{"formula": "thermal ALD of Ru on Ru(0001) from Ru(chd)(CO)3, then H2O", "case": "doses: 10 Pa for 2 s then 100 Pa for 10 s, with 5 s purges, chd: 1,3-cyclohexadiene", "xc": "a mean-field microkinetic model on rev-vdW-DF2 (worse than guessing on published processes)", "remark": "this model missed its lab check; the model has no sink for the precursor's carbon, so any that stays limits growth; by-products leave only because the model's crowding weakens their binding; unlimited, CVD-like growth from an endless supply of gas, with solid C favoured", "net Ru gain per ALD cycle at a substrate temperature of 100 °C [atoms/nm²]": 0.87, "net Ru gain per ALD cycle at a substrate temperature of 200 °C [atoms/nm²]": 960, "net Ru gain per ALD cycle at a substrate temperature of 300 °C [atoms/nm²]": 74000, "net Ru gain per ALD cycle at a substrate temperature of 400 °C [atoms/nm²]": 120000}